Crystal, Symmetry, System, Theory, Remark, Result
adsorbed CNH on the Si termination of C49-TiSi2(021) (indexed with a < c < b), -, -, r2SCAN+rVV10//rev-vdW-DF2, the same calculation in rev-vdW-DF2 missed its lab check, formation energy w.r.t. CH4(g) + NH3(g) + H2(g) 1.97 eV
amorphous InGaZnO_x (In/Ga/Zn molar ratio 4/2/3), -, "Zn atom (bonded to 4 O at 1.93 to 2.05 Å), undefected host, quenched structure no. 1", HSE06 on r2SCAN geometries, such values missed their lab check; a learned potential made the glass, ⁶⁷Zn NQCC (C_Q) -18.3 MHz
dissociation of aqueous [NbF4(OH)(H2O)] into H⁺ and [NbOF4(H2O)]⁻, -, -, ωB97M-V/C-PCM//B3LYP-D4 with no outer waters and a literature proton hydration energy, the same calculation in ωB97M-V/SMD missed its lab check, acid dissociation constant (pKa) at 25 °C -8.3
wurtzite AlN, P63mc, "Al on N's site, charge +1, spin 3/2, about C3v symmetry, nucleus: N with 4 Al at 1.88 to 1.89 Å, 2.95 Å from the atom with the most spin, mean of 3 alike", DD-PBE0 on HSE06 geometries, -, isotropic hyperfine parameter A_iso of ¹⁴N 8.78 MHz; dipolar hyperfine coupling T of ¹⁴N (A∥ = A_iso + 2T) 1.47 MHz; ¹⁴N nuclear quadrupole coupling constant 0.40 MHz; site spin magnetisation (Voronoi-cell integration) 0.094 electrons
InGaZnO4, P2/m, "Al on Zn's site next to a vacancy of In, Ga and Zn ordered in rows, charge -1, spin 1/2, on the In site with 6 O at a mean 2.19 Å, about Cs symmetry, nucleus: Ga with 5 O at 1.85 to 2.16 Å, 4.63 Å from the atom with the most spin, mean of 2 alike", PBEsol on HSE06 geometries, the isotropic part lacks core polarization, isotropic hf interaction constant a of ⁶⁹Ga -10.1 MHz; ⁶⁹Ga anisotropic hyperfine parameter b (A∥ = a + 2b) 0.47 MHz
the reaction NHN* → NH* + N* on N/Ti-terminated TiN(100), -, -, rev-vdW-DF2, not checked against measurements, ΔrE for separately adsorbed species 0.58 eV
dissociative electron attachment to gas-phase TeI2 yielding I⁻ and TeI, -, -, CCSD(T)//ωB97X-D3(BJ), not checked against measurements, thermodynamic energy threshold E_thr at 0 K -1.49 eV
the gas-phase dissociative electron attachment e⁻ + NiCl2(py) → NiCl(py) + Cl⁻, -, py: pyridine, PBE0-D3(BJ)//ωB97X-D3(BJ), not checked against measurements, thermodynamic energy threshold E_thr at 0 K -0.10 eV
"polar orthorhombic (Pca2_1) Hf0.5Zr0.5O2, La on 3.12% of cation sites, Y on 3.12% of cation sites, compensating O vacancies on 1.56% of O sites", -, "no applied stress, Hf15Zr15LaYO63 quasirandom supercell (one configuration), homogeneous reversal via polar-spacer layer interchange", r2SCAN, not checked against measurements, "energy of the polarization-reversed state with respect to the starting state, for a fixed dopant arrangement 14.7 meV per formula unit; half of the polarisation reversal 2P_s along the c-axis 46.0 μC cm⁻²"
WOCl4 adsorbate on the silicon-terminated (112) face of tetragonal-phase WSi2, -, -, detailed balance with unit sticking on rev-vdW-DF2, "this method missed its lab check on binding energies; some starts fell apart, so it may be short-lived", log10(k_des/s⁻¹) at 200 °C -6.5; log10(k_des/s⁻¹) at 300 °C -2.4; log10(k_des/s⁻¹) at 400 °C 0.5
non-crystalline AlF3, -, "reaction Al(HCOO)3* → Al vacancy + Al(HCOO)3(g) at a top Al atom (originally bonded to 5 F), 1.39 nm^2 surface supercell", HSE06-D3(BJ)//r2SCAN+rVV10, not checked against measurements; one site of one small amorphous model, etch product desorption energy 4.00 eV
gas-phase reaction SnMe(NMe2)3 + NH3 → SnMe(NH2)(NMe2)2 + HNMe2, -, -, transition-state theory on ωB97M(2)//PBE0-D3(BJ), not checked against measurements; the barrier from the reactants' complex may be much higher, "log10(k_obs/s⁻¹) under pseudo-first-order conditions, 100 Pa co-reactant, 200 °C -3.7; log10(k_obs/s⁻¹) under pseudo-first-order conditions, 100 Pa co-reactant, 300 °C -2.7; log10(k_obs/s⁻¹) under pseudo-first-order conditions, 100 Pa co-reactant, 400 °C -1.9"